{"formula": "amorphous SiO2 with 4.1 OH/nm²", "case": "reaction O-H* + Ru(acac)3 → O-Ru(acac)2* + Hacac (Ru(acac)3 = tris(acetylacetonato)ruthenium) at a full inhibitor layer of acetic acid (bound by AcOH + OH* → C2H3O2* + H2O; 3.4 per nm²), less one molecule per cell,, 1.45 nm² surface unit cell", "xc": "r2SCAN+rVV10", "remark": "one patch of a glass that a learned potential made; the slab has a lower form", "shorter reacting H-O distance at the transition state [Å]": 1.19, "d_long(H-O) of the reacting pairs at the TS [Å]": 1.24, "minimum reacting Ru-O separation at the transition state among 3 [Å]": 2.02, "longest of the 3 reacting Ru–O distances at the transition state [Å]": 3.36}